Computed values

ordered GaSe0.75S0.25 (C2/m), two-dimensional (2D) nanosheet, thickness of 2 layers by HSE06+D3(BJ) -> calculated minimum direct energy gap 2.529 eV, directionally averaged hole effective mass (harmonic mean) 2.990 mₑ
AuFe2Zr3 (P4/mmm), (1 0 1) surface, film thickness 5.9 Å by EAM (force field) -> surface energy per unit area 1.9 J/m^2
Au3Ge2 (P-1), (1 0 0) surface, film thickness 19.5 Å by PBEsol -> average nearest-neighbor distance 2.569 Å, film thickness t from the outermost nuclear positions 18.16 Å, minimum interatomic distance 2.509 Å
MnCr2V (I4/mmm) by PET-OMat-S (machine-learned potential) -> G_VRH 108.1 GPa, Young's modulus (Voigt–Reuss–Hill average) 277.3 GPa, single-crystal elastic constant C11 350.6 GPa, single-crystal elastic constant C12 172.6 GPa, single-crystal elastic constant C13 114.7 GPa, single-crystal elastic constant C33 409.1 GPa
Ni4TiZr3Ge4 (P-43m) by r2SCAN -> average electron effective mass 0.75 mₑ
Ni2Co6Fe, slab model of the (001) surface, thickness t ≈ 10 Å (ordered-cell indices), Mn substitution at the outermost Co sites by PBEsol -> magnetic moment per atom 1.9 Bohr magnetons per atom
LaZnRhGe2 (I-4m2), neutral C interstitial, 25-atom cell by r2SCAN -> density of states within about 0.4 eV of the Fermi energy 0.407 states/eV per atom
PdRhY2 (Fm-3m) by LDA -> density of states within about 0.2 eV of the Fermi energy 0.511 states/eV per atom, ⟨vF⟩ 6.667 10⁵ m/s